DFT results

Calculations on the (001) surface plane of yttrium indium sulfide (Y3In5S12) (No. 11) (terminated by S over InS, from the bulk band edges) with DFT-r2SCAN yield an electron affinity of 4.76 eV.
Calculations on the (100) surface plane of calcium ruthenium oxide (Ca2Ru3O8) (No. 12) (terminated by Ca over 2 O, from the bulk band edges) with DFT-r2SCAN yield a valence band maximum below the vacuum level of 2.89 eV.
With r2SCAN with HSE06 band edges, we obtain for interstitial O in Fr2ZrW3O12 (C2) an ε(+3/+2) − Ev of 1.01 eV, an Ec − ε(+3/+2) of 3.37 eV, an ε(+2/+1) − Ev of 1.44 eV, an Ec − ε(+2/+1) of 2.95 eV, an ε(+1/0) − Ev of 1.58 eV and an Ec − ε(+1/0) of 2.80 eV.
With DFT-r2SCAN, we obtain for a (113)-oriented intermetallic TiNb4 surface (No. 69) (terminated by Nb over Nb and Ti) a surface energy per unit area of 2.30 J m-2.
Calculations on N on O's site in ZrSiO4 (I41/amd) with DFT-HSE06 (remark: N_O(+5) can rearrange into a lower defect; N_O(+5) may not be converged; the host may rearrange around N_O(+4); the host may rearrange around N_O(+5)) yield an ε(+5/+4) − Ev of 0.81 eV and an Ec − ε(+5/+4) of 5.65 eV.
Calculations on the (011) surface of Ba3NbP3O (Pnma) (ending in BaP over BaP and NbO) with r2SCAN+rVV10 yield a surface energy per unit area of 0.79 J m-2.
With DD-RSH-CAM, we obtain for interstitial sodium in t-zirconium oxide (remark: further charges may be stable) an ε(+1/0) − Ev of 6.07 eV and an Ec − ε(+1/0) of 0.59 eV.
Calculations on a lanthanum vacancy in lanthanum borogermanate (No. 144) with r2SCAN with HSE06 band edges (remark: further charges may be stable) yield a free-to-bound emission linewidth at room temperature (electron capture in charge state -2) of 0.98 eV.
Calculations on a zinc vacancy in zinc(II) oxide (No. 186) (Wyckoff position 2b at (1/3, 2/3, 0.83)) with DFT-HSE06 yield an ε(+2/0) − Ev of 0.43 eV, an Ec − ε(+2/0) of 2.01 eV, an ε(0/-1) − Ev of 0.64 eV, an Ec − ε(0/-1) of 1.80 eV, an ε(-1/-2) − Ev of 1.32 eV and an Ec − ε(-1/-2) of 1.12 eV.
Calculations on calcium-site neodymium in Ca3BN3 (No. 123) (Wyck. 1a, frac. coords. 0 0 0, most defect-favoring growth limit) with r2SCAN with HSE06 band edges (remark: further charges may be stable) yield a defect formation energy ΔHD,q (q = +1, EF = EV) of -1.05 eV.
With DFT-HSE06, we obtain for aluminum-site tantalum in Al7BN8 (No. 8) (4b (0.34, 0.24, 0.17)) an ε(-1/-2) − Ev of 4.94 eV and an Ec − ε(-1/-2) of 0.12 eV.
Calculations on the (101) surface of NiGa5 (I4/mcm) (ending in half a plane of Ga over Ga, Ni, Ga, 3 Ga and Ga) with DFT-r2SCAN yield a scalar surface stress ½ Tr f (positive if tensile) of 1.7 N/m.
Calculations on lanthanum-site promethium in La5O2NS4 (No. 12) (most favourable growth environment for this defect, position 4i, (x, y, z) = (0.08, 0, 0.59)) with r2SCAN with HSE06 band edges yield a ΔHf (EF = E_VBM + Eg/2) of 0.00 eV.
Calculations on the (011) surface of RuP2O7 (P-1) (ending in half a plane of O over P, half a plane of O and 2 O, from the bulk band edges) with DFT-HSE06 yield a valence band maximum below the vacuum level of 9.50 eV.
Calculations on the (001) surface plane of thulium platinum silicide (TmPt2Si2) (No. 139) (terminated by a half-occupied layer of Tm over Si) with DFT-r2SCAN yield a surface energy per unit area of 1.74 J m-2.
With DFT-r2SCAN, we obtain for a (110)-oriented pyrochlore lutetium titanate surface (No. 227) (terminated by a half-occupied layer of LuTi over 2 O, from the bulk band edges) an electron affinity of 3.27 eV.